Relaxed structures from a DFT study of these cases:
- an O vacancy with added F near the interface of nitrided SiO2 on the polar faces of 4H-SiC
- an O vacancy near the interface of nitrided SiO2 on the polar faces of 4H-SiC

They can include metastable forms and reference structures, such as a clean host or a free molecule. Learned potentials proposed many of the starting structures, and made any amorphous part.

A periodic cell (C83FH3N13O62Si122, charge -1), relaxed in r2SCAN:
284
Lattice="11.0972 0 0 -0.4268 11.089 0 -0.4669 -0.38 26.8402" pbc="T T T"
C 8.003 0.694 0.572
C 2.034 2.053 0.715
C 6.346 6.506 0.747
C 3.289 7.278 0.69
C 0.211 7.943 0.686
C 10.137 2.931 0.807
N 5.013 1.373 0.931
C 1.221 5.053 0.868
N 8.38 8.782 0.89
N 5.413 9.564 0.869
N 2.457 10.247 0.946
N 10.55 10.966 0.905
N 7.101 3.602 0.977
N 4.199 4.28 0.975
N 9.255 5.819 1.01
Si 9.738 1.13 1.323
Si 5.032 7.847 1.27
Si 1.999 8.546 1.327
Si 10.051 9.284 1.298
Si 7.111 10.004 1.262
Si 1.584 0.321 1.362
Si 6.689 1.897 1.357
Si 3.763 2.584 1.361
Si 0.771 3.326 1.427
Si 8.783 4.129 1.432
Si 5.847 4.772 1.435
Si 2.95 5.51 1.428
Si 8.052 7.07 1.4
Si 4.146 10.755 1.362
Si -0.153 6.245 1.466
C 9.69 1.131 3.224
C 6.714 1.854 3.248
C 4.997 7.77 3.192
C 1.996 8.495 3.226
C 10.129 9.237 3.212
C 7.133 10.025 3.19
C 1.583 0.376 3.252
C 3.717 2.589 3.26
C 0.751 3.331 3.295
C 8.835 4.085 3.3
C 5.859 4.826 3.302
C 2.886 5.561 3.296
C -0.116 6.285 3.317
C 7.982 7.054 3.276
C 4.147 10.731 3.25
Si 6.28 0.138 3.881
Si 3.291 0.868 3.892
Si 0.306 1.603 3.89
Si 8.411 2.351 3.893
Si 5.43 3.088 3.9
Si 2.458 3.827 3.914
Si 10.551 4.559 3.923
Si 7.56 5.327 3.921
Si 4.587 6.062 3.903
Si 1.594 6.785 3.907
Si 9.693 7.537 3.904
Si 6.702 8.295 3.859
Si 3.714 9.004 3.861
Si 0.726 9.737 3.873
Si 8.841 10.485 3.85
C 6.278 0.139 5.781
C 3.292 0.875 5.785
C 0.303 1.609 5.779
C 8.414 2.353 5.785
C 5.434 3.095 5.788
C 2.45 3.836 5.796
C 10.551 4.571 5.801
C 7.56 5.327 5.801
C 4.582 6.065 5.79
C 1.589 6.793 5.796
C 9.69 7.539 5.79
C 6.696 8.284 5.767
C 3.712 9.005 5.769
C 0.728 9.738 5.771
C 8.838 10.481 5.755
Si 1.583 0.372 6.399
Si 9.692 1.112 6.396
Si 6.708 1.861 6.416
Si 3.729 2.602 6.411
Si 0.737 3.337 6.409
Si 8.835 4.087 6.407
Si 5.854 4.826 6.419
Si 2.877 5.566 6.413
Si -0.127 6.307 6.41
Si 7.98 7.053 6.417
Si 4.996 7.787 6.415
Si 2.009 8.516 6.42
Si 10.119 9.26 6.411
Si 7.13 10 6.406
Si 4.142 10.731 6.411
C 1.584 0.37 8.278
C 9.69 1.111 8.273
C 6.706 1.868 8.303
C 3.732 2.608 8.286
C 0.735 3.343 8.287
C 8.828 4.095 8.277
C 5.848 4.828 8.304
C 2.877 5.569 8.289
C -0.134 6.315 8.285
C 7.982 7.053 8.307
C 4.992 7.786 8.304
C 2.005 8.518 8.317
C 10.118 9.267 8.304
C 7.127 10.001 8.298
C 4.139 10.733 8.306
Si -0.117 -0.098 8.938
Si 7.986 0.636 8.937
Si 4.997 1.373 8.94
Si 2.033 2.086 8.889
Si 10.092 2.845 8.87
Si 7.131 3.599 8.935
Si 4.144 4.334 8.944
Si 1.163 5.102 8.89
Si 9.267 5.812 8.933
Si 6.272 6.555 8.94
Si 8.411 8.781 8.943
Si 5.42 9.504 8.946
Si 3.287 7.287 8.954
Si 0.29 8.03 8.953
Si 2.43 10.243 8.956
C 2.04 2.079 10.746
C 10.083 2.846 10.717
C 1.162 5.117 10.748
C -0.112 -0.085 10.842
C 7.986 0.644 10.831
C 4.991 1.377 10.831
C 7.137 3.607 10.825
C 4.145 4.339 10.845
C 9.268 5.812 10.832
C 6.273 6.559 10.829
C 8.41 8.794 10.836
C 5.411 9.499 10.843
C 3.277 7.281 10.856
C 0.275 8.029 10.859
C 2.422 10.241 10.864
Si 0.729 3.345 11.157
Si 9.705 1.155 11.448
Si 6.698 1.883 11.448
Si 8.861 4.075 11.445
Si 7.986 7.061 11.439
Si 1.587 0.406 11.511
Si 3.701 2.612 11.461
Si 5.863 4.835 11.471
Si 2.844 5.55 11.488
Si -0.125 6.287 11.492
Si 4.984 7.767 11.489
Si 1.982 8.507 11.489
Si 10.114 9.294 11.487
Si 7.112 10.015 11.469
Si 4.138 10.74 11.473
C 0.729 3.342 12.879
C 9.719 1.187 13.345
C 6.68 1.9 13.31
C 7.992 7.075 13.3
C 3.684 2.627 13.357
C 8.896 4.065 13.364
C 5.901 4.852 13.367
C 2.825 5.516 13.418
C -0.134 6.265 13.438
C 4.965 7.745 13.398
C 1.964 8.497 13.367
C 10.105 9.33 13.395
C 7.095 10.032 13.355
C 4.129 10.73 13.36
C 1.588 0.43 13.495
Si 0.356 1.853 13.908
Si 8.396 2.374 13.943
Si 2.214 3.749 13.891
Si -0.377 4.396 13.911
Si 7.65 5.347 13.924
Si 3.68 8.999 13.93
Si 6.234 0.192 13.989
Si 3.33 0.912 14.019
Si 5.42 3.151 13.984
Si 4.558 5.989 14.04
Si 9.67 7.598 13.963
Si 6.691 8.282 13.974
Si 8.789 10.573 13.967
Si 1.564 6.74 14.076
Si 0.718 9.754 14.079
C 0.739 3.315 15.2
O 7.924 5.48 15.537
H 6.694 8.264 15.453
O 3.616 1.018 15.629
O 8.382 2.211 15.58
O 3.487 8.936 15.551
O 8.517 10.763 15.594
N 6.258 0.471 15.725
N 5.383 3.162 15.711
O 4.593 5.757 15.67
N 9.491 7.794 15.671
N 1.624 6.786 15.845
N 0.747 9.422 15.819
Si 7.884 0.783 16.22
H 0.738 3.287 16.289
Si 2.141 8.418 16.297
Si 4.996 1.566 16.367
Si 8.96 6.342 16.438
Si 4.989 4.536 16.71
O 10.33 5.454 16.672
Si -0.612 8.776 16.701
Si 0.6 6.238 17.161
O 3.832 4.015 17.689
O 6.113 5.19 17.71
O 0.038 7.674 17.708
O 7.922 0.868 17.8
O 8.2 6.795 17.76
O 2.618 8.351 17.816
O 9.782 9.684 17.826
O 4.808 1.734 17.93
Si 6.851 6.355 18.538
O 1.125 5.616 18.573
O 5.934 7.681 18.733
O 2.45 1.898 18.845
O 0.165 0.654 18.919
Si 3.79 2.864 18.932
Si 7.588 0.344 19.284
Si 2.427 8.814 19.341
O 1.935 10.343 19.293
O 5.941 10.357 19.312
Si 9.961 10.419 19.255
Si 1.679 0.717 19.532
Si 5.483 8.855 19.758
O 8.476 10.651 19.77
F 3.072 4.008 19.906
O 7.43 5.804 19.94
Si 0.677 6.313 20.004
O 3.893 8.788 20.014
O 10.13 6.178 20.081
O 1.413 7.777 20.077
O 7.506 1.669 20.188
O 4.762 2.425 20.218
O -0.425 9.763 20.602
Si 8.805 5.489 20.735
O 8.931 3.866 20.862
O 1.455 0.798 21.162
O 6.176 8.497 21.17
Si 7.941 2.68 21.37
O 1.141 5.619 21.394
Si 5.164 2.495 21.742
Si 0.217 10.641 21.83
O 6.559 3.33 21.923
O 8.6 6.09 22.217
O 7.607 10.429 22.205
O 5.545 0.996 22.27
Si 6.62 9.204 22.533
O 8.692 1.844 22.551
O 10.55 0.036 22.797
O 4.016 3.012 22.761
O 1.26 9.868 22.814
Si 8.996 0.327 23.031
Si 1.304 5.733 22.98
O 2.361 6.873 23.434
O 7.392 8.134 23.42
O 5.364 9.753 23.385
O 1.857 4.325 23.521
Si 7.751 6.578 23.475
Si 5.307 0.181 23.626
O 6.407 5.693 23.658
O -0.07 6.087 23.754
O 3.736 0.163 23.918
Si 3.21 3.608 24.003
Si 2.031 10.316 24.17
O 8.644 0.007 24.604
O 4.587 7.284 24.71
O 4.214 4.642 24.753
Si 5.302 5.829 24.815
O 8.644 6.499 24.805
Si 2.986 7.478 24.784
O 6.129 0.826 24.89
O 2.541 9.005 24.949
O 1.507 0.103 25.138
O 2.656 2.509 25.068
Si 10.136 6.028 25.095
O -0.051 2.136 25.214
O 8.267 2.359 25.373
Si 7.616 0.849 25.545
O 9.992 4.45 25.482
Si 1.432 1.632 25.673
Si 9.74 2.892 25.825
O 2.525 6.657 26.121
O -0.291 7.135 26.12
O 6.134 5.83 26.202
H 0.802 4.677 26.618

A periodic cell (C83FH3N13O62Si122, charge -1), relaxed in r2SCAN:
284
Lattice="11.0972 0 0 -0.4268 11.089 0 -0.4669 -0.38 26.8402" pbc="T T T"
C 7.993 0.708 0.546
C 2.027 2.05 0.728
C 6.336 6.523 0.743
C 3.27 7.276 0.682
C 0.191 7.961 0.724
C 10.135 2.944 0.794
N 5.009 1.38 0.932
C 1.214 5.06 0.879
N 8.375 8.793 0.898
N 5.406 9.573 0.869
N 10.543 10.973 0.914
N 7.096 3.612 0.972
N 4.189 4.285 0.986
N 9.249 5.826 1.018
N 2.453 10.253 0.95
Si 9.732 1.143 1.307
Si 6.684 1.906 1.346
Si 5.016 7.853 1.258
Si 1.991 8.55 1.326
Si 10.043 9.295 1.32
Si 7.104 10.014 1.252
Si 1.578 0.324 1.368
Si 3.755 2.588 1.36
Si 0.766 3.331 1.425
Si 8.782 4.138 1.425
Si 5.84 4.782 1.426
Si 2.941 5.517 1.433
Si 8.046 7.079 1.397
Si 4.14 10.761 1.36
Si -0.159 6.253 1.474
C 9.684 1.139 3.219
C 6.711 1.861 3.244
C 4.99 7.776 3.191
C 1.993 8.499 3.233
C 10.121 9.247 3.23
C 7.128 10.034 3.189
C 1.578 0.378 3.261
C 3.714 2.593 3.264
C 0.746 3.334 3.298
C 8.832 4.09 3.3
C 5.857 4.833 3.3
C 2.882 5.563 3.305
C -0.121 6.288 3.329
C 7.978 7.061 3.279
C 4.143 10.736 3.253
Si 6.276 0.145 3.876
Si 3.288 0.872 3.892
Si 0.301 1.607 3.887
Si 8.408 2.357 3.888
Si 5.427 3.094 3.895
Si 2.454 3.83 3.914
Si 10.548 4.562 3.923
Si 7.558 5.332 3.917
Si 4.583 6.067 3.9
Si 1.591 6.789 3.909
Si 9.688 7.541 3.908
Si 6.696 8.301 3.853
Si 3.71 9.007 3.86
Si 0.723 9.739 3.878
Si 8.835 10.493 3.851
C 6.277 0.143 5.782
C 3.292 0.877 5.79
C 0.301 1.61 5.782
C 8.413 2.355 5.785
C 5.434 3.098 5.789
C 2.449 3.837 5.801
C 10.55 4.571 5.806
C 7.559 5.328 5.802
C 4.583 6.068 5.793
C 1.589 6.794 5.802
C 9.688 7.54 5.797
C 6.695 8.287 5.768
C 3.713 9.008 5.774
C 0.729 9.739 5.778
C 8.836 10.486 5.76
Si 1.583 0.374 6.397
Si 9.691 1.115 6.394
Si 6.708 1.865 6.413
Si 3.73 2.604 6.409
Si 0.738 3.338 6.408
Si 8.835 4.088 6.405
Si 5.854 4.828 6.417
Si 2.878 5.567 6.413
Si -0.126 6.307 6.409
Si 7.979 7.054 6.414
Si 4.996 7.788 6.413
Si 2.01 8.517 6.42
Si 10.118 9.262 6.409
Si 7.129 10.003 6.403
Si 4.143 10.733 6.409
C 1.588 0.372 8.28
C 9.693 1.111 8.275
C 6.709 1.869 8.306
C 3.736 2.609 8.291
C 0.739 3.343 8.292
C 8.83 4.095 8.28
C 5.851 4.827 8.309
C 2.882 5.568 8.295
C -0.13 6.314 8.288
C 7.983 7.051 8.311
C 4.996 7.783 8.309
C 2.01 8.517 8.321
C 10.122 9.267 8.306
C 7.129 10 8.3
C 4.143 10.733 8.31
Si -0.113 -0.098 8.933
Si 7.989 0.635 8.933
Si 5.001 1.373 8.938
Si 2.038 2.086 8.888
Si 10.097 2.845 8.868
Si 7.134 3.599 8.935
Si 4.148 4.333 8.947
Si 1.168 5.102 8.891
Si 9.271 5.811 8.931
Si 6.275 6.553 8.943
Si 0.295 8.028 8.949
Si 8.415 8.779 8.938
Si 5.423 9.501 8.945
Si 3.292 7.285 8.955
Si 2.433 10.242 8.952
C 10.091 2.845 10.719
C -0.104 -0.088 10.839
C 7.993 0.641 10.832
C 4.997 1.375 10.834
C 2.05 2.077 10.751
C 7.143 3.606 10.832
C 1.171 5.115 10.754
C 9.276 5.809 10.835
C 6.279 6.552 10.84
C 8.419 8.787 10.832
C 5.418 9.492 10.847
C 4.152 4.336 10.858
C 3.285 7.278 10.864
C 0.284 8.026 10.859
C 2.428 10.238 10.864
Si 0.738 3.343 11.157
Si 9.714 1.152 11.439
Si 6.705 1.881 11.444
Si 8.871 4.073 11.442
Si 7.994 7.056 11.438
Si 1.595 0.404 11.503
Si 3.71 2.609 11.466
Si 5.87 4.83 11.483
Si 2.852 5.549 11.496
Si -0.116 6.285 11.491
Si 4.991 7.758 11.497
Si 1.989 8.505 11.487
Si 10.123 9.29 11.476
Si 7.124 10.007 11.457
Si 4.145 10.735 11.463
C 0.741 3.339 12.882
C 9.732 1.181 13.338
C 6.69 1.893 13.312
C 8.004 7.068 13.301
C 7.116 10.018 13.343
C 3.696 2.621 13.376
C 8.908 4.06 13.362
C 5.911 4.841 13.398
C 2.835 5.513 13.436
C -0.121 6.264 13.443
C 4.975 7.731 13.419
C 1.974 8.497 13.367
C 10.118 9.324 13.383
C 4.143 10.723 13.351
C 1.599 0.427 13.493
Si 6.26 0.169 13.95
Si 0.365 1.849 13.905
Si 8.412 2.368 13.931
Si 2.22 3.746 13.899
Si -0.367 4.395 13.91
Si 7.67 5.342 13.931
Si 3.689 8.995 13.928
Si 8.81 10.563 13.949
Si 3.341 0.897 14.011
Si 5.43 3.137 14
Si 9.683 7.596 13.958
Si 6.705 8.273 13.976
Si 4.562 5.971 14.072
Si 1.575 6.747 14.085
Si 0.724 9.755 14.071
C 0.741 3.309 15.204
O 7.961 5.47 15.542
H 6.717 8.267 15.457
O 3.492 8.964 15.548
O 3.645 0.979 15.635
O 8.394 2.2 15.57
O 8.557 10.75 15.583
N 6.305 0.417 15.691
O 4.582 5.687 15.714
N 9.506 7.8 15.663
N 5.388 3.111 15.76
N 0.742 9.448 15.814
N 1.645 6.817 15.854
Si 7.925 0.763 16.201
Si 5.064 1.473 16.304
H 0.726 3.284 16.293
Si 2.141 8.457 16.296
Si 8.996 6.344 16.435
O 10.37 5.467 16.683
Si -0.618 8.796 16.698
Si 5.048 4.504 16.759
Si 0.626 6.274 17.177
O 6.179 5.158 17.731
O 8.234 6.807 17.748
O 0.036 7.701 17.707
O 7.904 0.879 17.776
O 2.614 8.445 17.812
O 9.762 9.708 17.822
O 4.914 1.521 17.917
O 3.954 3.942 17.855
O 1.205 5.666 18.568
Si 6.919 6.341 18.561
O 5.949 7.633 18.717
O 0.274 0.669 18.808
Si 3.997 2.588 18.767
O 2.503 1.999 18.913
Si 10.009 10.489 19.216
Si 7.597 0.361 19.273
O 6.028 10.297 19.286
O 2.076 10.44 19.346
Si 2.459 8.866 19.356
Si 1.719 0.757 19.547
O 8.994 -0.236 19.775
Si 5.526 8.81 19.751
O 7.528 5.84 19.952
Si 0.777 6.332 20.044
O 1.396 7.865 20.041
O 3.937 8.779 19.995
O 7.329 1.676 20.156
O 4.589 2.752 20.247
O 10.231 6.14 20.168
O -0.38 9.844 20.556
O 8.854 3.817 20.768
Si 8.882 5.451 20.79
O 1.43 0.889 21.146
O 6.218 8.445 21.153
Si 7.868 2.672 21.333
O 1.469 5.663 21.31
Si 5.079 2.572 21.78
Si 0.22 10.707 21.821
O 6.504 3.335 21.924
O 7.653 10.378 22.148
O 5.362 1.022 22.199
O 8.577 6.033 22.256
F -0.207 4.44 22.443
O 8.604 1.809 22.492
Si 6.652 9.173 22.513
O 10.545 0.088 22.773
O 3.944 3.095 22.775
O 1.272 9.929 22.767
Si 1.039 5.471 22.918
Si 8.98 0.32 22.994
O 5.392 9.785 23.305
O 2.281 6.619 23.423
O 7.397 8.115 23.428
Si 7.731 6.546 23.508
Si 5.28 0.183 23.584
O 1.782 4.243 23.72
O 6.359 5.7 23.662
O -0.067 6.34 23.831
O 3.747 0.061 23.996
Si 3.177 3.613 24.099
Si 1.999 10.252 24.186
O 8.625 0.004 24.563
Si 2.842 7.332 24.71
O 4.475 7.254 24.687
O 6.147 0.877 24.793
O 4.243 4.586 24.84
Si 5.253 5.843 24.824
O 8.585 6.468 24.861
O 2.383 8.873 24.895
O 1.488 0.07 25.148
O 2.735 2.42 25.125
Si 10.119 6.085 25.103
O -0.025 2.14 25.224
O 8.3 2.371 25.342
Si 7.617 0.876 25.502
O 10.032 4.484 25.478
Si 1.447 1.604 25.681
Si 9.769 2.926 25.803
O 2.476 6.589 26.142
O 6.12 5.896 26.195
O -0.354 7.184 26.174
H 0.797 4.696 26.63

A periodic cell (C83FH3N13O62Si122, charge -1), relaxed in r2SCAN:
284
Lattice="11.0972 0 0 -0.4268 11.089 0 -0.4669 -0.38 26.8402" pbc="T T T"
C 7.976 0.676 0.562
C 2.022 2.067 0.7
C 6.345 6.501 0.746
C 3.278 7.293 0.719
C 10.112 2.913 0.822
C 0.179 7.966 0.782
N 4.998 1.376 0.927
C 1.199 5.067 0.875
N 8.37 8.784 0.915
N 5.4 9.563 0.88
N 10.533 10.968 0.921
N 7.09 3.601 0.981
N 4.186 4.286 0.977
N 9.248 5.827 1.04
N 2.44 10.251 0.958
Si 9.715 1.123 1.33
Si 5.025 7.846 1.277
Si 7.095 10.001 1.274
Si 1.569 0.33 1.359
Si 6.676 1.895 1.351
Si 3.749 2.59 1.359
Si 0.752 3.331 1.423
Si 8.771 4.13 1.441
Si 5.837 4.774 1.436
Si 2.936 5.517 1.433
Si 8.042 7.074 1.417
Si 1.983 8.554 1.359
Si 10.032 9.297 1.352
Si 4.131 10.756 1.365
Si -0.166 6.255 1.512
C 9.672 1.129 3.232
C 6.702 1.854 3.246
C 4.991 7.77 3.201
C 7.12 10.026 3.203
C 1.57 0.383 3.254
C 3.705 2.592 3.259
C 0.738 3.333 3.295
C 8.824 4.086 3.309
C 5.849 4.826 3.305
C 2.874 5.563 3.302
C 7.972 7.057 3.292
C 1.985 8.501 3.251
C 10.11 9.248 3.25
C 4.135 10.733 3.254
C -0.127 6.283 3.352
Si 6.268 0.14 3.884
Si 3.28 0.871 3.893
Si 0.292 1.605 3.89
Si 8.397 2.352 3.897
Si 5.419 3.088 3.899
Si 2.445 3.828 3.915
Si 10.539 4.556 3.935
Si 7.549 5.327 3.927
Si 4.578 6.062 3.907
Si 1.586 6.787 3.922
Si 9.68 7.539 3.925
Si 6.691 8.296 3.87
Si 3.706 9.005 3.869
Si 0.715 9.745 3.888
Si 8.824 10.49 3.871
C 6.269 0.141 5.785
C 3.284 0.875 5.787
C 0.293 1.609 5.781
C 8.404 2.353 5.788
C 5.426 3.095 5.788
C 2.441 3.835 5.798
C 10.542 4.567 5.811
C 7.551 5.325 5.807
C 4.575 6.064 5.795
C 1.583 6.793 5.808
C 9.681 7.539 5.805
C 6.689 8.284 5.777
C 3.708 9.006 5.776
C 0.722 9.741 5.782
C 8.826 10.484 5.77
Si 1.576 0.375 6.4
Si 9.683 1.114 6.399
Si 6.7 1.862 6.418
Si 3.722 2.602 6.41
Si 0.73 3.336 6.412
Si 8.826 4.085 6.411
Si 5.846 4.825 6.422
Si 2.872 5.564 6.417
Si -0.133 6.304 6.415
Si 7.972 7.051 6.423
Si 4.989 7.786 6.419
Si 2.004 8.517 6.424
Si 10.111 9.262 6.417
Si 7.12 10.002 6.412
Si 4.136 10.732 6.412
C 1.58 0.373 8.277
C 9.685 1.111 8.276
C 6.702 1.868 8.306
C 3.729 2.608 8.287
C 0.732 3.341 8.29
C 8.823 4.093 8.281
C 5.844 4.824 8.308
C 2.875 5.566 8.293
C -0.137 6.312 8.287
C 7.976 7.049 8.312
C 4.988 7.782 8.308
C 2.003 8.517 8.318
C 10.114 9.267 8.305
C 7.121 10 8.302
C 4.137 10.733 8.307
Si -0.12 -0.098 8.934
Si 7.982 0.635 8.936
Si 4.994 1.373 8.938
Si 2.031 2.086 8.889
Si 10.09 2.844 8.871
Si 7.128 3.598 8.939
Si 4.141 4.331 8.947
Si 1.161 5.1 8.891
Si 9.263 5.809 8.934
Si 6.266 6.55 8.944
Si 0.288 8.027 8.947
Si 8.407 8.778 8.938
Si 5.415 9.499 8.947
Si 2.427 10.244 8.95
Si 3.285 7.284 8.954
C 2.042 2.079 10.746
C 10.084 2.845 10.717
C 1.164 5.115 10.748
C -0.111 -0.086 10.834
C 7.987 0.64 10.83
C 4.992 1.377 10.829
C 7.137 3.605 10.832
C 9.268 5.808 10.831
C 6.269 6.55 10.835
C 0.276 8.027 10.847
C 8.41 8.787 10.825
C 5.411 9.49 10.844
C 4.144 4.334 10.851
C 3.277 7.278 10.855
C 2.423 10.243 10.853
Si 0.73 3.345 11.157
Si 9.708 1.153 11.441
Si 6.7 1.88 11.446
Si 8.866 4.073 11.447
Si 7.985 7.055 11.431
Si 1.59 0.406 11.5
Si 3.702 2.608 11.465
Si 5.86 4.827 11.481
Si 2.845 5.548 11.489
Si -0.123 6.286 11.486
Si 4.982 7.755 11.495
Si 1.981 8.51 11.472
Si 10.115 9.29 11.466
Si 7.118 10.005 11.455
Si 4.14 10.738 11.458
C 0.731 3.344 12.879
C 9.727 1.182 13.336
C 6.687 1.89 13.312
C 7.991 7.067 13.286
C 1.966 8.51 13.338
C 7.112 10.015 13.339
C 4.143 10.728 13.339
C 3.688 2.62 13.37
C 8.902 4.061 13.366
C 5.897 4.836 13.39
C 2.826 5.514 13.418
C -0.128 6.269 13.426
C 4.964 7.728 13.415
C 10.109 9.326 13.362
C 1.594 0.431 13.481
Si 6.262 0.165 13.95
Si 0.362 1.853 13.902
Si 8.408 2.367 13.937
Si 2.212 3.749 13.893
Si -0.368 4.403 13.92
Si 7.651 5.341 13.916
Si 9.671 7.6 13.941
Si 3.68 9.001 13.907
Si 8.807 10.561 13.941
Si 3.337 0.895 14.008
Si 5.422 3.129 13.995
Si 6.696 8.269 13.971
Si 4.547 5.963 14.073
Si 1.573 6.767 14.051
Si 0.71 9.761 14.053
C 0.746 3.305 15.199
O 7.909 5.483 15.525
H 6.703 8.262 15.451
O 3.471 9.002 15.517
O 3.65 0.965 15.63
O 8.393 2.189 15.576
N 9.458 7.818 15.638
O 8.57 10.741 15.576
N 6.318 0.4 15.693
N 5.383 3.087 15.748
O 4.555 5.652 15.71
N 1.651 6.859 15.792
N 0.707 9.468 15.79
Si 7.939 0.747 16.209
Si 5.072 1.451 16.302
H 0.739 3.288 16.288
Si 2.119 8.488 16.266
Si 8.994 6.332 16.384
O 10.381 5.474 16.5
Si 10.457 8.786 16.676
Si 5.022 4.463 16.752
Si 0.622 6.265 17.085
O 6.176 5.094 17.707
O 0.044 7.689 17.651
O 7.959 0.842 17.788
O 3.94 3.875 17.849
O 8.306 6.699 17.76
O 2.618 8.549 17.763
O 9.715 9.648 17.831
O 4.953 1.49 17.916
O 1.222 5.572 18.361
Si 6.978 6.228 18.538
O 6.077 7.565 18.682
O 0.426 0.476 18.805
Si 4.037 2.546 18.79
O 2.61 1.845 19.044
Si 10.078 10.374 19.23
Si 7.698 0.324 19.293
O 6.154 10.233 19.295
Si 2.548 8.698 19.358
Si 1.813 0.596 19.644
O 2.157 10.266 19.589
Si 5.636 8.735 19.704
O 9.111 -0.218 19.821
O 7.562 5.642 19.913
O 10.3 5.769 19.881
O 4.06 8.656 19.919
Si 0.925 5.984 20.038
O 1.654 7.525 19.95
O 7.422 1.635 20.188
O 4.71 2.781 20.231
F 1.946 4.755 20.392
O -0.345 9.664 20.568
Si 8.975 5.341 20.691
O 8.998 3.721 20.917
O 6.294 8.35 21.122
O 1.385 0.76 21.217
Si 7.964 2.59 21.395
O 0.65 6.22 21.697
Si 5.184 2.541 21.752
Si 0.223 10.53 21.848
O 6.608 3.284 21.971
O 5.474 0.978 22.121
O 8.695 6.034 22.155
O 7.585 10.372 22.154
Si 6.632 9.121 22.477
O 8.696 1.726 22.56
O 10.531 -0.14 22.808
O 4.06 3.014 22.789
O 1.288 9.808 22.843
Si 8.992 0.209 23.029
Si 1.284 5.9 23.081
O 5.32 9.707 23.225
O 1.943 4.436 23.294
Si 7.812 6.532 23.4
O 7.426 8.093 23.387
Si 5.3 0.146 23.496
O 2.44 6.961 23.502
O 6.429 5.696 23.629
O 3.74 0.191 23.834
Si 3.195 3.698 23.951
O 0.096 6.033 24.137
Si 2.063 10.333 24.169
O 8.631 -0.098 24.601
O 4.21 4.705 24.729
O 6.147 0.755 24.764
Si 5.346 5.852 24.812
O 8.649 6.481 24.766
O 4.658 7.328 24.806
Si 3.055 7.548 24.846
O 2.574 2.628 25.018
O 2.638 9.087 25.011
O 1.541 0.154 25.11
O -0.088 2.136 25.212
Si 10.081 6.001 25.245
O 8.244 2.277 25.361
Si 7.596 0.772 25.51
Si 1.418 1.678 25.648
O 9.855 4.419 25.572
Si 9.69 2.85 25.842
O 2.515 6.719 26.149
O 6.165 5.79 26.211
O -0.422 7.168 26.248
H 0.776 4.705 26.624
